First-principles data

| Formula | System | Method | Remark | Result |
|---|---|---|---|---|
| reaction WF6(g) + 7/2 SiH4(g) → WSi2(s) + 3/2 SiF4(g) + 7 H2(g) | - | ωB97M-V with measured sublimation enthalpies and rev-vdW-DF2's formation energy of the solid | this method missed its lab check | ΔH_298K for the reaction -7.54 eV |
| gaseous Al(N(CH3)2)2F | 10 Pa mixed with 100 Pa of N2 | unimolecular rate theory on CCSD(T)//PBE0-D3(BJ) | the same calculation in ωB97M-V missed its lab check on main-group rates | log10(total rate constant/s⁻¹) for single-step unimolecular thermal decomposition at 100 °C -11.6; log10(total rate constant/s⁻¹) for single-step unimolecular thermal decomposition at 200 °C -6.3; log10(total rate constant/s⁻¹) for single-step unimolecular thermal decomposition at 300 °C -2.8; log10(total rate constant/s⁻¹) for single-step unimolecular thermal decomposition at 400 °C -0.3; decomposition temperature at a total one-step unimolecular rate of 0.01 s⁻¹ 330 °C |
| InGaZnO4 with an amorphous structure | Ga atom (bonded to 4 O; 3.84 Å from the defect) at interstitial H (charge -1; as H on metal; nearest metals Zn at 1.7 Å, In at 2.1 Å, Zn at 2.9 Å, Ga at 3.0 Å and In at 3.2 Å) | r2SCAN | not checked against measurements; a learned potential made the glass; usually not the lowest form at this charge; includes a lasting rearrangement of the glass; without the cell's charged background, about 0.2 eV higher per unit of positive charge; with the core hole its sign may differ | Ga 1s XPS binding energy shift (initial-state approximation) referenced to the mean of all Ga sites in the defect-free film 0.21 eV; initial-state ΔBE(Ga 1s) vs. the same atom without the defect 0.12 eV |
| a 6-atom Rh cluster on α-cristobalite SiO2(101) with 4.9 single silanols per nm² | lowest form found, unreacted with the surface | r²SCAN+rVV10 | this method missed its lab check; may include a change of the surface itself | energy gain per atom on clustering of isolated adatoms (positive if clustering is favourable) 1.90 eV; ΔE per atom relative to bulk metal 2.62 eV; average energy per atom needed to remove all atoms of the cluster from the surface to vacuum as free atoms 3.17 eV |
| Mo (110), bare | reaction HfCl4 → HfCl3* + Cl* at a full inhibitor layer of acetic acid (bound by AcOH → C2H3O* + O* + ½ H2; 3.9 per nm²), less one molecule per cell,, cell footprint 1.54 nm², gas pressure set to 10 Pa | transition-state theory on r²SCAN+rVV10 | not checked against measurements; from a constrained structure, not a true saddle; the product can fall back, so it assumes a further step that takes 1 s; with estimated vibrations | log10 of the site-normalized net reaction rate in s⁻¹ at 150 °C, with competing channels neglected 2.6; log10 of the site-normalized net reaction rate in s⁻¹ at 250 °C, with competing channels neglected 2.1; log10 of the site-normalized net reaction rate in s⁻¹ at 350 °C, with competing channels neglected 1.8 |
| TiN (100), bare | reaction hexyne → C6H10* (in which its C bonds to the surface's N; hexyne = 3-hexyne), in-plane cell area 1.16 nm² | r²SCAN+rVV10 | - | dTS(C–N) of the bond formed in the reaction 1.97 Å; lower limit on the imaginary-mode wavenumber at the TS 357 cm^-1 |
| the reaction C2H2* → CHC* + H* on Hf/N-terminated HfN(100) | - | harmonic transition-state theory on rev-vdW-DF2 | this method missed its lab check on barriers | log₁₀ of the surface reaction probability per collision from the gas phase at 300 °C 0.0 |
| solution-phase process H2O + [Si(O)(OH)2(OSiH3)]⁻ → SiH3(OH) + [Si(O)(OH)3]⁻ (solvent: water) | undissociated solutes at 1 mol L⁻¹ in pure water, no explicit solvent molecules | PBE0-D3(BJ)/SMD//B3LYP-D4 | checked against only a few measurements | G(products) − G(reactants) at 25 °C 6.9 kJ/mol |